compound	space group	system	theory	remark	d_F–C (2 nearest C) [Å]	3rd to 4th shortest F–C interatomic distance [Å]
C	Fd3̄m, No. 227	fluorine interstitial defect (Fᵢ), q = +1	HSE06	from a small supercell, whose images affect the defect strongly	1.32	1.89